compound; space group; case; experimental value; functional; result
Hf14ZrReO32; P1; -; -; r²SCAN; "ρ_calc 9.90 g/cm^3; energy above the lowest-energy combination of other phases 42 meV atom⁻¹; cohesion energy 7.65 eV/atom"
Sr2HfS4; Pbca, no. 61; nonmagnetic calculation; -; r²SCAN+rVV10; "ρ_calc 4.46 g/cm^3; cohesion energy 5.43 eV/atom"
Ag8Al7SnTe16; I-4, no. 82; -; -; HSEsol; "ρ_calc 5.49 g/cm^3; energy above the lowest-energy combination of other phases 25 meV atom⁻¹"
CrSi31O64; C2, no. 5; -; -; r²SCAN; "ρ_calc 2.34 g/cm^3; energy above the lowest-energy combination of other phases 20 meV atom⁻¹; cohesion energy 6.41 eV/atom"
Ta5Au; Cmmm; -; -; GGA-PBEsol; "ρ_calc 17.49 g/cm^3; energy above the lowest-energy combination of other phases 49 meV atom⁻¹; density of states at the Fermi level 0.90 per eV per atom"
Mn5SiB2; I4/mcm, no. 140; -; -; r²SCAN; "ρ_calc 6.64 g/cm^3; energy above the lowest-energy combination of other phases 28 meV atom⁻¹; cohesion energy 4.50 eV/atom; density of states at the Fermi level 0.52 per eV per atom"
rhombohedral PdAl; -; -; density 7.75 g/cm³ (rhombohedral, 298 K, X-ray density, X-ray diffraction); r²SCAN; "ρ_calc 7.73 g/cm^3; energy above the lowest-energy combination of other phases 6 meV atom⁻¹; cohesion energy 4.77 eV/atom; density of states at the Fermi level 0.21 per eV per atom"
ScAl3; P63/mmc, no. 194; -; ScAl3 (Pm-3m): density 3.032 g/cm³ (X-ray density); r²SCAN; "ρ_calc 3.04 g/cm^3; energy above the lowest-energy combination of other phases 51 meV atom⁻¹; cohesion energy 4.13 eV/atom; density of states at the Fermi level 0.42 per eV per atom"